| crystal | space group | system | method | result |
|---|---|---|---|---|
| BaPt | P63/mmc, #194 | free carriers (electrons) | HSE06 with spin–orbit coupling | peak relaxation-time-normalized power factor at room temperature 8.5 ×10¹⁰ W/(m K² s); peak relaxation-time-normalized power factor at 600 K 29 ×10¹⁰ W/(m K² s); peak relaxation-time-normalized power factor at 900 K 40 ×10¹⁰ W/(m K² s) |
| Cs2SnF6 | P-3m1, #164 | - | r²SCAN | phonon free energy at 50 K 39 meV/atom; phonon free energy at 100 K 34 meV/atom; phonon free energy at 200 K 13 meV/atom; phonon free energy at 298 K -18 meV/atom; phonon free energy at 600 K -152 meV/atom; phonon free energy at 1000 K -389 meV/atom |